First-principles data

Compound; Symmetry; Theory; Result
MgZn4Te5; #82; HSE06; "calculated Eg^dir 2.42 eV; calculated band gap including spin-orbit coupling 2.11 eV"
CaVO2; I41/amd; HSE06; calculated Eg^dir 3.52 eV
BaAg4Se3; Cmcm; HSE06; calculated Eg^dir 0.81 eV
K6PbSe4; P63mc; HSE06; "calculated Eg^dir 2.47 eV; calculated band gap including spin-orbit coupling 2.26 eV"